DFT results

crystal, space group, theory, remark, result, experiment
Al₂CS, "I4̄2d, tetragonal", HSE06 hybrid DFT, -, calculated band gap 2.5 eV, -
VFePt₂, "P4/mmm, tetragonal", r2SCAN meta-GGA, doubtful, lowest zone-center optical phonon frequency (negative if imaginary) 93.94 cm⁻¹, -
ScNbO₄, "I4₁/a, tetragonal", RPA@r2SCAN, -, E_f -3.3 eV per atom, -
tetragonal PdO, -, PET-OMAD-S (machine-learned potential), without LO-TO splitting, maximum zone-center phonon frequency (no LO-TO splitting) 623 cm⁻¹, "highest zone-centre phonon = 651 cm⁻¹ (B1g, highest of Raman-active modes only, Raman scattering)"
NiAgAl₂, "Fm3̄m, cubic", PET-OMat-S (machine-learned potential), -, lowest zone-center optical phonon frequency (negative if imaginary) 116.1 cm⁻¹, -
MgYPt₂, "Fm3̄m, cubic", DFT-LDA, -, E_f -1.0 eV per atom, -
W2NbC2Si, Amm2, HSE06 hybrid DFT, doubtful: it includes the strain energy of another functional's geometry, E_f -0.1 eV per atom, -
HgBiOS, C2, HSE06 hybrid DFT, -, calculated band gap 2.5 eV, -